Computed values

Calculations on K2ZnS2 (space group Ibam) with r²SCAN yield a self-trapping energy EST of a hole of 0.28 eV and a hole polaron level depth (ε_pol − E_VBM) of 1.05 eV.
Calculations on NaBe4TaO7 (space group P63mc) with r²SCAN yield a self-trapping energy EST of a hole of 0.72 eV and a hole polaron level depth (ε_pol − E_VBM) of 2.09 eV.
Calculations on TaBO4 (space group I41/amd, No. 141) with r²SCAN yield a self-trapping energy EST of a hole of 0.09 eV and a hole polaron level depth (ε_pol − E_VBM) of 1.01 eV.
With r²SCAN, we obtain for double perovskite Sr2AlTaO6 (space group Fm-3m, No. 225) a self-trapping energy EST of a hole of 0.25 eV and a hole polaron level depth (ε_pol − E_VBM) of 1.13 eV.
With r²SCAN, we obtain for BiO2 (space group Pna21, No. 33) a self-trapping energy EST of a hole of 0.23 eV and a hole polaron level depth (ε_pol − E_VBM) of 0.57 eV.
With r²SCAN, we obtain for BaTa2O6 (space group P-31m, No. 162) a self-trapping energy EST of a hole of 0.78 eV and a hole polaron level depth (ε_pol − E_VBM) of 2.51 eV.
With r²SCAN, we obtain for Be2CO4 (space group R-3, No. 148) a self-trapping energy EST of a hole of 0.96 eV and a hole polaron level depth (ε_pol − E_VBM) of 2.52 eV.
With r2SCAN+rVV10, we obtain for Zn4(NH2)(OH)2F5 (space group Pm, No. 6) a self-trapping energy EST of a hole of 0.79 eV and a hole polaron level depth (ε_pol − E_VBM) of 1.78 eV.
With r²SCAN, we obtain for alpha-Ga2O3 (space group R-3c, No. 167) a self-trapping energy EST of a hole of 0.56 eV and a hole polaron level depth (ε_pol − E_VBM) of 1.80 eV.
With r²SCAN, we obtain for Cs2InAlF6 (space group Fm-3m, No. 225) a self-trapping energy EST of a hole of 1.87 eV and a hole polaron level depth (ε_pol − E_VBM) of 3.89 eV.
Calculations on ScGa3O6 (space group Cm, No. 8) with r²SCAN yield a self-trapping energy EST of a hole of 0.69 eV and a hole polaron level depth (ε_pol − E_VBM) of 1.83 eV.
With r²SCAN, we obtain for beta-MgMoO4 a self-trapping energy EST of a hole of 0.76 eV and a hole polaron level depth (ε_pol − E_VBM) of 2.32 eV.
With r2SCAN+rVV10, we obtain for SeO2 (space group P21) a self-trapping energy EST of a hole of 0.42 eV and a hole polaron level depth (ε_pol − E_VBM) of 1.79 eV.
Calculations on Si22BAsO48 (space group C2, No. 5) with r²SCAN yield a self-trapping energy EST of a hole of 1.06 eV and a hole polaron level depth (ε_pol − E_VBM) of 2.44 eV.
With r²SCAN, we obtain for K2Ge2O5 (space group P21/c, No. 14) a self-trapping energy EST of a hole of 1.00 eV and a hole polaron level depth (ε_pol − E_VBM) of 2.20 eV.
Calculations on Ba3HfO5 (space group Amm2, No. 38) with r²SCAN yield a self-trapping energy EST of a hole of 0.60 eV and a hole polaron level depth (ε_pol − E_VBM) of 1.53 eV.